DFT results

Task: estimate the PET-OMAD-S+D3(BJ) (machine-learned potential) result for Cd4Se2STe (Cm).
Answer: Hill-averaged shear modulus GH 13.44 GPa, Young's modulus (Voigt–Reuss–Hill average) 37.23 GPa, max. Γ phonon freq. (computed cell) 269.1 cm-1, energy of mixing ΔE_mix (reference states: Cd4Se3Te and Cd4S3Te, both in space group Cm) 2.737 meV atom⁻¹, Voigt-Reuss-Hill Poisson ratio ν_VRH 0.385 and polycrystalline longitudinal sound velocity 3.534 km s⁻¹

Q: What does DFT-HSE06 give for a substitutional zirconium impurity at the uranium site (Zr_U) in UFeC2 (P4/nmm) (1 out of 8) (remark: doubtful: it includes the strain energy of another functional's geometry)?
A: The substitutional energy is -0.31 eV.

Task: estimate the DFT-HSE06 result for Li substituting for Ga in Ca3Mg2Ga (C2/m) (1 in 6).
Answer: N(E) within ~0.4 eV of EF 0.587 states/eV per atom

Q: What does DFT-PBEsol give for La2Co4Ge3As (P4mm)?
A: The N(E) within ~0.4 eV of EF is 0.791 states/eV per atom, the spin polarization near EF is 15.10 % and the maximum site-projected spin moment is 0.637 μB.

Q: What does MACE-MPA-0 (machine-learned potential) give for Mg3Tl4Al2 (C2/m)?
A: The ΔEf is 0.11 eV/atom.

Task: estimate the DFT (LDA) result for Hf2Nb2Ta3TiC8 (P1).
Answer: N(E) within ~0.4 eV of EF 0.309 states/eV per atom

Q: What does TPSS give for a substitutional silicon impurity at the arsenic site (Si_As) in MgPt5As (P4/mmm) (1 out of 4)?
A: The N(E) within ~0.4 eV of EF is 0.482 states/eV per atom.

Task: estimate the DFT-r2SCAN result for the (100) surface of Sc2ZrO (Cmmm) (7.2 Å film).
Answer: work function φ 3.64 eV

Task: estimate the DFT-HSE06 result for Br substituting for Ge (site 1 of 2) in Ge (P43212) (1 in 48).
Answer: substitutional energy 1.62 eV

Q: What does r2SCAN+rVV10 give for a neutral yttrium-on-barium antisite (Y_Ba) in Ba2YHfO6 (Fm-3m) (vs. pure elements, 40 atoms/cell)?
A: The formation enthalpy is -1.09 eV.

Q: What does DFT-r2SCAN give for In5NAs3Sb (R3m)?
A: The a is 4.222 angstrom and the unit-cell edge length c is 52.43 angstrom.

Task: estimate the DFT-PBEsol result for Li2CaBr4 (C2/m).
Answer: cell volume per atom 27.8 Å3/atom

Task: estimate the r2SCAN+rVV10 result for the MgNbRuAl (110) surface (F-43m) (4.4 Å slab) (remark: doubtful: it includes the strain energy of another functional's geometry).
Answer: surface energy 2.04 J/m²

Q: What does DFT (LDA) give for a substitutional silicon impurity at the germanium site (Si_Ge) (9-fold site) in Y5Ge6 (Cmmm) (1 out of 18) (remark: doubtful: it includes the strain energy of another functional's geometry)?
A: The substitutional energy is 0.14 eV.

Q: What does TASK give for a two-dimensional (2D) nanosheet of ScSCl (Pmmn) (layer number N = 1)?
A: The harmonic mean of the directional hole effective masses is 0.511 m_0.

Task: estimate the r2SCAN+D3(BJ)-ATM result for Ti substituting for Bi in LaBiAl2O6 (Imm2) (1 in 4).
Answer: substitutional energy -3.16 eV